Simulation summary

crystal & symmetry & functional & result & experiment \\
\hline
LuZr3S6 & C2/m & DFT-r2SCAN & density 5.04 g/cm³; energy above competing phases 36 meV/atom; cohesive energy 5.86 eV/atom; states at Fermi level 0.52 per eV per atom & - \\
TiMo₂C₂ & P3̄m1 & PBEsol with the coupling to phonons & Sommerfeld coefficient γ 6.04 mJ/(mol K²) & - \\
Nb5Sb4 & I4/m & vdW-DF3-opt2 & density 8.32 g/cm³; energy above competing phases -21 meV/atom; states at Fermi level 0.47 per eV per atom & density = 8.17 g/cm³ \\
Tl₃YF₆ & Fm3̄m & DFT-HSE06 & volume 22 Å³ per atom & - \\